[HSE06 (partly with r²SCAN force constants) + T-matrix and Boltzmann transport] 4H-carborundum, As incorporated on the Si sublattice (AsSi), 4H structure, k site of the Si sublattice, defect charge +1, 1e20 defects per cm³, phonon-carrier scattering excluded, isotropic average (remark: the same calculation in r2SCAN missed its lab check on dopants that give free carriers; the defect's scattering is probably a little low): lattice thermal conductivity at 300 K (free paths limited by boundaries to 20 nm) = 27.1 W/(m K), lattice thermal conductivity at 300 K (free paths limited by boundaries to 100 nm) = 61.0 W/(m K), lattice thermal conductivity at 300 K (free paths limited by boundaries to 1000 nm) = 118 W/(m K)
[PBEsol (partly with r²SCAN force constants) + T-matrix and Boltzmann transport] aluminium nitride (AlN), Cl incorporated on the N sublattice (ClN), defect charge +2, conc. 1E20 cm-3, w/o free-carrier scattering, directional avg. (remark: the same calculation in r2SCAN missed its lab check on dopants that give free carriers; the defect's scattering is probably a little low): lattice thermal conductivity at 300 K (with only the defect's force-constant change) = 172 W/(m K)